Task: estimate the ωB97X-D3(BJ) result for gaseous In(MeCp)Me⁺ (singlet, cation of: methyl(methylcyclopentadienyl)indium).
Answer: shortest centre–ligand In–C bond distance 2.091 Å, max. central atom-ligand distance d(In-C) 2.365 Å and C-In-MeCp angle 178 degrees

Task: estimate the ωB97X-D3(BJ) result for gaseous InCpMe (name: (cyclopentadienyl)(methyl)indium).
Answer: shortest centre–ligand In–C bond distance 2.233 Å, max. central atom-ligand distance d(In-C) 2.694 Å and C–In–Cp bond angle 111 °

Q: What does ωB97X-D3(BJ) give for gaseous InMe2(dmp)⁻ (doublet, rearranged, anion of: (3-dimethylaminopropyl)dimethylindium (DADI)) (remark: the ion is at best metastable)?
A: The shortest In–C distance is 2.230 Å and the In–N separation is 4.812 Å.

Task: estimate the ωB97X-D3(BJ) result for gaseous InMe2(CF3) (name: dimethyl(trifluoromethyl)indium).
Answer: shortest centre–ligand In–C bond distance 2.132 Å, max. central atom-ligand distance d(In-C) 2.226 Å, minimum C-In-C angle 114 ° and max. bond angle C-In-C 133 °

Q: What does PBE0-D3(BJ) give for gaseous InMe2(vinyl)?
A: The shortest In-C distance, centre to ligand is 2.149 Å, the d_max(In-C), center to ligand is 2.159 Å, the partial charge on the central In from IAO population analysis is 0.97 e and the Q_Bader of the central In is 1.25 e.

Task: estimate the ωB97X-D3(BJ) result for gaseous InMe3(C2H4)⁻ (doublet, anion of: (ethylene)trimethylindium).
Answer: shortest centre–ligand In–C bond distance 2.211 Å, max. central atom-ligand distance d(In-C) 3.080 Å, minimum C-In-C angle 111 °, max. bond angle C-In-C 112 °, smallest C-In-C2H4 angle 100 degrees and largest C-In-C2H4 angle 122 degrees

Q: What does ωB97X-D3(BJ) give for gaseous InMe2(nPr)⁻ (doublet, anion of: dimethyl(propyl)indium)?
A: The shortest centre–ligand In–C bond distance is 2.231 Å, the max. central atom-ligand distance d(In-C) is 2.238 Å, the minimum C-In-C angle is 107 ° and the max. bond angle C-In-C is 111 °.

Task: estimate the ωB97X-D3(BJ) result for gaseous InCpMe2⁺ (doublet, cation of: (cyclopentadienyl)dimethylindium).
Answer: shortest centre–ligand In–C bond distance 2.101 Å, max. central atom-ligand distance d(In-C) 3.064 Å, angle C-In-C 156 °, lowest value of ∠C–In–Cp 97 ° and largest C–In–Cg angle (Cg = Cp ring centroid) 107 °

Task: estimate the ωB97X-D3(BJ) result for gaseous InMe3(PH3)⁻ (doublet, in loosely held pieces, anion of: trimethyl(phosphine)indium).
Answer: shortest In–C distance 2.230 Å and In–P separation 4.165 Å

Task: estimate the ωB97X-D3(BJ) result for gaseous InMe(iBu)⁻ (singlet, anion of: isobutyl(methyl)indium).
Answer: shortest centre–ligand In–C bond distance 2.283 Å, max. central atom-ligand distance d(In-C) 2.289 Å and angle C-In-C 92 °

Q: What does ωB97X-D3(BJ) give for gaseous InMe(nPr) (name: methyl(propyl)indium)?
A: The shortest centre–ligand In–C bond distance is 2.185 Å, the max. central atom-ligand distance d(In-C) is 2.197 Å and the angle C-In-C is 117 °.

Task: estimate the ωB97X-D3(BJ) result for gaseous In(allyl)2⁻ (singlet, anion of: bis(allyl)indium).
Answer: shortest centre–ligand In–C bond distance 2.377 Å, max. central atom-ligand distance d(In-C) 3.578 Å and allyl-In-allyl angle 96 degrees

Task: estimate the PBE0-D3(BJ) result for gaseous InMe2(CH2SiMe3).
Answer: shortest In-C distance, centre to ligand 2.163 Å, d_max(In-C), center to ligand 2.168 Å, partial charge on the central In from IAO population analysis 0.98 e and Q_Bader of the central In 1.24 e